Relaxed structures from a DFT study of these cases:
- H2 adsorbed on TiN(111), with a full layer of O in the places of the next N, and H on one O in three, carrying the product of O-H* + Mo(NMe2)4 → O-Mo(NMe2)3* + HNMe2
- the reaction Mo(NMe2)3* + H2 → MoH(NMe2)2* + HNMe2 on TiN(111), with a full layer of O in the places of the next N, and H on one O in three, carrying the product of O-H* + Mo(NMe2)4 → O-Mo(NMe2)3* + HNMe2

They can include metastable forms and reference structures, such as a clean host or a free molecule. Learned potentials proposed many of the starting structures, and made any amorphous part.

A slab (C6H23MoN39O24Ti48, net moment 0.9 μB), relaxed in r2SCAN+rVV10 with the first 48 atoms held:
141
Lattice="10.3475 0 0 -5.1737 8.9612 0 0 0 30" pbc="T T F"
O 1.725 0 6
O 6.898 0 6
O -0.862 1.494 6
O 4.311 1.494 6
O 1.725 2.987 6
O 6.898 2.987 6
O -0.862 4.481 6
O 4.311 4.481 6
O -3.449 5.974 6
O 1.725 5.974 6
O -0.862 7.468 6
O 4.312 7.468 6
Ti 3.449 0 6.95
Ti 8.623 0 6.95
Ti 0.862 1.494 6.95
Ti 6.036 1.494 6.95
Ti -1.725 2.987 6.95
Ti 3.449 2.987 6.95
Ti 0.862 4.481 6.95
Ti 6.036 4.481 6.95
Ti -1.725 5.974 6.95
Ti 3.449 5.974 6.95
Ti -4.311 7.468 6.95
Ti 0.862 7.468 6.95
N 0 0 8.169
N 5.174 0 8.169
N 2.587 1.494 8.169
N 7.761 1.494 8.169
N 0 2.987 8.169
N 5.174 2.987 8.169
N -2.587 4.481 8.169
N 2.587 4.481 8.169
N 0 5.974 8.169
N 5.174 5.974 8.169
N -2.587 7.468 8.169
N 2.587 7.468 8.169
Ti 1.725 0 9.389
Ti 6.898 0 9.389
Ti -0.862 1.494 9.389
Ti 4.311 1.494 9.389
Ti 1.725 2.987 9.389
Ti 6.898 2.987 9.389
Ti -0.862 4.481 9.389
Ti 4.311 4.481 9.389
Ti -3.449 5.974 9.389
Ti 1.725 5.974 9.389
Ti -0.862 7.468 9.389
Ti 4.312 7.468 9.389
N 0.863 1.491 10.611
N 6.036 1.497 10.614
N -1.72 2.988 10.615
N 3.455 2.987 10.613
N 0.859 4.475 10.615
N 6.032 4.48 10.615
N -1.726 5.976 10.61
N 3.446 5.975 10.616
N -4.309 7.467 10.611
N 0.865 7.47 10.615
N -1.727 8.958 10.61
N 3.446 8.955 10.614
Ti 5.162 0.007 11.836
Ti 2.59 1.503 11.825
Ti 7.765 1.493 11.841
Ti 2.583 4.474 11.846
Ti 7.757 4.477 11.837
Ti 0.003 5.972 11.833
Ti 5.171 5.988 11.842
Ti -2.585 7.466 11.848
Ti 5.165 8.959 11.828
Ti 0.014 2.964 11.851
Ti 5.178 2.989 11.855
Ti 2.585 7.464 11.856
N -0.865 1.508 13.058
N 4.316 1.497 13.07
N 1.712 2.995 13.06
N 6.879 2.982 13.066
N -0.869 4.487 13.071
N 4.307 4.453 13.077
N -3.443 5.973 13.054
N 1.734 5.981 13.068
N -0.868 7.458 13.051
N 4.304 7.466 13.076
N 1.75 8.949 13.074
N -3.444 8.954 13.051
Ti 3.501 0.002 14.239
Ti 6.098 1.417 14.246
Ti 0.881 1.457 14.182
Ti 8.531 3.001 14.239
Ti 6.073 4.538 14.243
Ti 0.885 4.559 14.244
Ti 6.006 7.422 14.243
Ti 0.788 7.46 14.233
Ti 8.714 0.061 14.262
Ti 3.355 2.94 14.256
Ti 3.481 5.884 14.25
Ti -1.739 5.992 14.298
O 5.188 0 15.257
O 7.777 1.491 15.275
O -0.031 2.986 15.346
O -2.589 4.485 15.274
O 2.573 4.462 15.28
O -0.004 5.972 15.269
O 5.162 5.965 15.267
O 0.116 0.022 15.392
O 2.542 1.423 15.403
O 5.17 2.976 15.383
O -2.62 7.514 15.367
O 2.586 7.471 15.375
H -0.085 2.957 16.306
H 5.186 2.98 16.345
H 2.545 7.488 16.337
Mo -3.354 8.905 16.859
H 1.752 3.054 17.037
H -3.058 5.876 17.3
H -1.275 6.731 17.405
H 0.156 7.742 17.4
H 1.74 5.59 17.471
H 4.02 6.91 17.512
H 5.225 1.059 17.585
N 6.004 7.485 17.742
N -1.623 8.783 17.747
H 5.662 5.415 17.771
C -0.815 7.591 17.881
H 4.254 8.641 17.902
H 3.724 1.897 18.048
C 1.351 2.771 18.009
C 6.469 6.129 17.967
C 4.608 7.628 18.097
C 4.301 0.984 18.176
N 1.243 1.334 18.159
H 0.38 3.272 18.172
H 1.762 5.868 18.163
H 2.022 3.195 18.771
H -0.643 7.368 18.945
H 6.799 6.007 19.008
H 4.592 0.891 19.232
H 4.444 7.389 19.158
C 1.1 1.016 19.569
H -4.197 8.909 19.72
H 0.239 1.544 20.003
H 1.991 1.337 20.128

A slab (C6H23MoN39O24Ti48, net moment 0.9 μB), relaxed in r2SCAN+rVV10 with the first 48 atoms held:
141
Lattice="10.3475 0 0 -5.1737 8.9612 0 0 0 30" pbc="T T F"
O 1.725 0 6
O 6.898 0 6
O -0.862 1.494 6
O 4.311 1.494 6
O 1.725 2.987 6
O 6.898 2.987 6
O -0.862 4.481 6
O 4.311 4.481 6
O -3.449 5.974 6
O 1.725 5.974 6
O -0.862 7.468 6
O 4.312 7.468 6
Ti 3.449 0 6.95
Ti 8.623 0 6.95
Ti 0.862 1.494 6.95
Ti 6.036 1.494 6.95
Ti -1.725 2.987 6.95
Ti 3.449 2.987 6.95
Ti 0.862 4.481 6.95
Ti 6.036 4.481 6.95
Ti -1.725 5.974 6.95
Ti 3.449 5.974 6.95
Ti -4.311 7.468 6.95
Ti 0.862 7.468 6.95
N 0 0 8.169
N 5.174 0 8.169
N 2.587 1.494 8.169
N 7.761 1.494 8.169
N 0 2.987 8.169
N 5.174 2.987 8.169
N -2.587 4.481 8.169
N 2.587 4.481 8.169
N 0 5.974 8.169
N 5.174 5.974 8.169
N -2.587 7.468 8.169
N 2.587 7.468 8.169
Ti 1.725 0 9.389
Ti 6.898 0 9.389
Ti -0.862 1.494 9.389
Ti 4.311 1.494 9.389
Ti 1.725 2.987 9.389
Ti 6.898 2.987 9.389
Ti -0.862 4.481 9.389
Ti 4.311 4.481 9.389
Ti -3.449 5.974 9.389
Ti 1.725 5.974 9.389
Ti -0.862 7.468 9.389
Ti 4.312 7.468 9.389
N 0.863 1.491 10.611
N 6.036 1.497 10.615
N -1.72 2.987 10.615
N 3.455 2.986 10.614
N 0.858 4.477 10.615
N 6.033 4.479 10.614
N -1.726 5.976 10.61
N 3.445 5.976 10.615
N -4.309 7.467 10.611
N 0.864 7.47 10.615
N -1.726 8.958 10.611
N 3.445 8.956 10.613
Ti 5.161 0.007 11.841
Ti 10.336 -0.001 11.824
Ti 2.59 1.5 11.826
Ti 7.765 1.493 11.845
Ti 2.583 4.475 11.841
Ti 7.759 4.475 11.833
Ti 0.001 5.976 11.837
Ti 5.171 5.987 11.837
Ti -2.588 7.465 11.848
Ti 0.014 2.964 11.85
Ti 5.177 2.987 11.854
Ti 2.582 7.464 11.854
N -0.867 1.508 13.059
N 4.313 1.497 13.076
N 1.711 2.996 13.057
N 6.884 2.981 13.068
N -0.868 4.488 13.072
N 4.306 4.451 13.073
N -3.441 5.973 13.051
N 1.735 5.986 13.066
N -0.868 7.461 13.055
N 4.304 7.464 13.069
N 1.748 8.949 13.076
N -3.447 8.952 13.05
Ti 3.501 0 14.245
Ti 0.882 1.458 14.18
Ti 8.537 3.004 14.247
Ti 6.075 4.54 14.233
Ti 0.891 4.566 14.241
Ti 3.48 5.882 14.246
Ti 6.004 7.425 14.238
Ti 0.791 7.462 14.242
Ti 8.706 0.054 14.255
Ti 6.095 1.418 14.25
Ti 3.347 2.939 14.259
Ti -1.737 5.995 14.3
O 5.183 0.004 15.267
O 7.779 1.491 15.276
O 0.014 3.009 15.345
O -2.588 4.482 15.267
O 2.576 4.463 15.275
O -0.008 5.976 15.276
O 5.163 5.96 15.258
O 0.08 -0.001 15.401
O 2.505 1.406 15.389
O 5.167 2.988 15.373
O -2.614 7.522 15.37
O 2.595 7.463 15.384
H 0.069 3.034 16.305
H 5.165 3.026 16.335
H 2.582 7.45 16.346
Mo -3.454 8.861 16.859
H 9.368 1.469 17.001
H 6.195 5.24 17.342
H -0.957 7.128 17.294
H -2.568 5.991 17.414
H 4.945 1.499 17.536
H 4.249 6.448 17.61
N 3.445 0.072 17.746
N -4.191 7.291 17.76
H 0.237 8.305 17.813
H 3.318 2.167 17.871
C 6.793 5.994 17.865
C -0.542 1.692 17.972
C -0.787 7.955 17.98
N 0.774 1.103 18.133
C 4.011 1.357 18.098
H -0.516 2.786 18.125
H 4.271 8.16 18.097
C 4.78 7.205 18.205
H 9.112 1.314 18.739
H 6.876 5.7 18.921
H -0.868 7.589 19.013
H 4.271 1.395 19.165
H 4.732 6.892 19.257
C 1.126 1.131 19.541
H 2.129 0.749 19.706
H 1.061 2.153 19.94
H 0.427 0.513 20.126
H -3.149 7.416 20.58
H -3.002 7.086 21.23

A slab (C6H21MoN39O24Ti48, net moment 0.8 μB), relaxed in r2SCAN+rVV10 with the first 48 atoms held:
139
Lattice="10.3475 0 0 -5.1737 8.9612 0 0 0 30" pbc="T T F"
O 1.725 0 6
O 6.898 0 6
O -0.862 1.494 6
O 4.311 1.494 6
O 1.725 2.987 6
O 6.898 2.987 6
O -0.862 4.481 6
O 4.311 4.481 6
O -3.449 5.974 6
O 1.725 5.974 6
O -0.862 7.468 6
O 4.312 7.468 6
Ti 3.449 0 6.95
Ti 8.623 0 6.95
Ti 0.862 1.494 6.95
Ti 6.036 1.494 6.95
Ti -1.725 2.987 6.95
Ti 3.449 2.987 6.95
Ti 0.862 4.481 6.95
Ti 6.036 4.481 6.95
Ti -1.725 5.974 6.95
Ti 3.449 5.974 6.95
Ti -4.311 7.468 6.95
Ti 0.862 7.468 6.95
N 0 0 8.169
N 5.174 0 8.169
N 2.587 1.494 8.169
N 7.761 1.494 8.169
N 0 2.987 8.169
N 5.174 2.987 8.169
N -2.587 4.481 8.169
N 2.587 4.481 8.169
N 0 5.974 8.169
N 5.174 5.974 8.169
N -2.587 7.468 8.169
N 2.587 7.468 8.169
Ti 1.725 0 9.389
Ti 6.898 0 9.389
Ti -0.862 1.494 9.389
Ti 4.311 1.494 9.389
Ti 1.725 2.987 9.389
Ti 6.898 2.987 9.389
Ti -0.862 4.481 9.389
Ti 4.311 4.481 9.389
Ti -3.449 5.974 9.389
Ti 1.725 5.974 9.389
Ti -0.862 7.468 9.389
Ti 4.312 7.468 9.389
N 0.863 1.491 10.611
N 6.036 1.497 10.615
N -1.72 2.987 10.615
N 3.455 2.986 10.614
N 0.858 4.477 10.615
N 6.033 4.479 10.615
N -1.726 5.976 10.61
N 3.445 5.976 10.615
N -4.309 7.467 10.611
N 0.864 7.47 10.615
N -1.727 8.958 10.611
N 3.445 8.956 10.613
Ti 5.16 0.008 11.84
Ti 2.589 1.5 11.826
Ti 7.765 1.494 11.845
Ti 0.013 2.964 11.85
Ti 2.583 4.475 11.842
Ti 7.759 4.474 11.834
Ti 0.002 5.976 11.837
Ti 5.171 5.987 11.837
Ti -2.588 7.465 11.848
Ti 5.162 8.96 11.825
Ti 5.177 2.987 11.855
Ti 2.582 7.464 11.854
N -0.867 1.508 13.059
N 4.313 1.497 13.076
N 1.711 2.996 13.057
N 6.884 2.981 13.068
N -0.868 4.488 13.072
N 4.306 4.451 13.074
N -3.441 5.973 13.052
N 1.735 5.987 13.066
N -0.868 7.461 13.054
N 4.304 7.464 13.07
N 1.748 8.949 13.076
N -3.447 8.951 13.051
Ti 3.502 0.001 14.244
Ti 0.882 1.459 14.179
Ti 8.538 3.004 14.246
Ti 6.076 4.539 14.234
Ti 0.891 4.565 14.24
Ti 3.48 5.882 14.246
Ti 6.004 7.424 14.241
Ti 0.791 7.462 14.241
Ti 8.708 0.054 14.255
Ti 6.096 1.419 14.25
Ti 3.347 2.939 14.26
Ti -1.737 5.995 14.3
O 5.183 0.004 15.266
O 7.779 1.491 15.277
O 0.013 3.011 15.345
O -2.587 4.483 15.268
O 2.577 4.463 15.276
O -0.008 5.977 15.276
O 5.163 5.959 15.259
O 0.077 0.001 15.401
O 2.504 1.405 15.39
O 5.167 2.986 15.374
O -2.612 7.52 15.369
O 2.594 7.464 15.383
H 0.065 3.039 16.305
H 5.163 3.025 16.336
H 2.579 7.452 16.345
Mo -3.459 8.854 16.854
H 9.381 1.494 17.013
H -0.956 7.119 17.29
H 6.195 5.217 17.414
H -2.576 5.986 17.41
H 4.928 1.503 17.555
H 4.244 6.436 17.581
N 3.438 0.06 17.744
N -4.201 7.285 17.745
H 0.235 8.305 17.797
H 3.294 2.153 17.894
C 6.797 6 17.888
C -0.528 1.698 17.988
C -0.786 7.949 17.972
N 0.773 1.078 18.146
C 3.994 1.345 18.112
H 4.256 8.151 18.063
H -0.48 2.788 18.155
C 4.767 7.197 18.179
H 9.114 1.323 18.746
H 6.911 5.754 18.953
H -0.856 7.585 19.007
H 4.251 1.373 19.181
H 4.708 6.887 19.232
C 1.112 1.046 19.558
H 2.097 0.616 19.716
H 1.086 2.057 19.989
H 0.384 0.439 20.116

A slab (C4H16MoN38O24Ti48), relaxed in r2SCAN+rVV10 with the first 48 atoms held:
131
Lattice="10.3475 0 0 -5.1737 8.9612 0 0 0 30" pbc="T T F"
O 1.725 0 6
O 6.898 0 6
O -0.862 1.494 6
O 4.311 1.494 6
O 1.725 2.987 6
O 6.898 2.987 6
O -0.862 4.481 6
O 4.311 4.481 6
O -3.449 5.974 6
O 1.725 5.974 6
O -0.862 7.468 6
O 4.312 7.468 6
Ti 3.449 0 6.95
Ti 8.623 0 6.95
Ti 0.862 1.494 6.95
Ti 6.036 1.494 6.95
Ti -1.725 2.987 6.95
Ti 3.449 2.987 6.95
Ti 0.862 4.481 6.95
Ti 6.036 4.481 6.95
Ti -1.725 5.974 6.95
Ti 3.449 5.974 6.95
Ti -4.311 7.468 6.95
Ti 0.862 7.468 6.95
N 0 0 8.169
N 5.174 0 8.169
N 2.587 1.494 8.169
N 7.761 1.494 8.169
N 0 2.987 8.169
N 5.174 2.987 8.169
N -2.587 4.481 8.169
N 2.587 4.481 8.169
N 0 5.974 8.169
N 5.174 5.974 8.169
N -2.587 7.468 8.169
N 2.587 7.468 8.169
Ti 1.725 0 9.389
Ti 6.898 0 9.389
Ti -0.862 1.494 9.389
Ti 4.311 1.494 9.389
Ti 1.725 2.987 9.389
Ti 6.898 2.987 9.389
Ti -0.862 4.481 9.389
Ti 4.311 4.481 9.389
Ti -3.449 5.974 9.389
Ti 1.725 5.974 9.389
Ti -0.862 7.468 9.389
Ti 4.312 7.468 9.389
N 0.867 1.483 10.607
N 6.029 1.497 10.616
N -1.716 2.981 10.609
N 3.455 2.987 10.612
N 0.862 4.47 10.61
N 6.038 4.488 10.616
N -1.726 5.974 10.613
N 3.449 5.981 10.617
N -4.305 7.469 10.611
N 0.853 7.47 10.615
N -1.732 8.955 10.612
N 3.445 8.955 10.612
Ti 5.159 0.009 11.831
Ti 2.596 1.494 11.83
Ti 7.754 1.495 11.84
Ti 0.018 2.958 11.828
Ti 5.188 3.013 11.836
Ti 2.589 4.486 11.842
Ti 7.775 4.453 11.82
Ti 0.012 5.951 11.823
Ti 5.169 5.99 11.827
Ti -2.586 7.458 11.847
Ti 2.554 7.467 11.83
Ti 5.168 8.948 11.833
N 9.469 1.515 13.036
N 1.713 3.009 13.037
N 4.312 1.492 13.067
N 6.881 2.985 13.064
N -0.863 4.479 13.066
N 4.315 4.456 13.068
N -3.444 5.979 13.064
N 1.734 5.986 13.063
N -0.87 7.46 13.058
N 4.315 7.465 13.072
N -3.442 8.94 13.078
N 1.743 8.946 13.065
Ti 0.853 1.506 14.146
Ti 8.703 0.061 14.246
Ti 6.077 1.422 14.237
Ti 6.073 4.537 14.232
Ti 3.49 5.902 14.236
Ti 0.798 7.461 14.229
Ti 3.453 0.002 14.331
Ti 3.351 2.937 14.251
Ti 8.538 3 14.253
Ti 0.894 4.556 14.253
Ti -1.74 6.006 14.333
Ti -4.309 7.48 14.369
O 7.761 1.489 15.248
O 2.588 4.475 15.247
O 0.008 8.958 15.248
O -0.019 0.076 15.344
O 2.527 1.527 15.346
O 7.76 4.474 15.255
O 0.006 5.968 15.255
O 5.173 5.966 15.253
O -0.001 2.986 15.367
O 5.163 2.978 15.373
O -2.52 7.358 15.412
O 2.594 7.472 15.371
H 0.118 2.772 16.308
H 5.155 2.97 16.337
H 2.599 7.478 16.335
Mo -3.447 8.941 16.573
H -1.085 7.125 17.375
H 0.973 1.269 17.484
H -2.988 6.1 17.535
N 3.365 0.118 17.649
N 5.919 7.622 17.648
H 4.157 8.755 17.727
H 3.185 2.198 17.848
H 0.143 8.326 17.785
H 5.712 5.547 17.852
H 3.94 6.978 17.889
H 4.853 1.555 17.992
C -0.891 8.01 17.977
C 6.441 6.341 18.066
C 4.58 7.84 18.142
C 3.79 1.375 18.224
H -0.971 7.743 19.04
H 6.643 6.332 19.147
H 4.572 7.928 19.239
H 3.703 1.362 19.32
